Ni5Ga2C (Cmmm) by r2SCAN (remark: the magnetic order is undecided) -> magnetization M 0.01 μB/atom
thallium(I) metavanadate (TlVO3) (P21/m) by r2SCAN+U+rVV10 -> magnetization M 0.00 μB/atom
Sr8CoMn7Se8O48 (P312) by r2SCAN+U (remark: the magnetic order is undecided) -> magnetization M 0.06 μB/atom
Pd2ZrTe4 (P3m1) by vdW-DF-cx -> magnetization M 0.00 μB/atom